First-principles data

With r2SCAN meta-GGA, we obtain for alpha-zinc metaphosphate (space group C2/c) an electron effective mass at 8° from the c axis of 0.49 m_0 and a conduction-band effective mass normal to that direction of 0.47 m_0.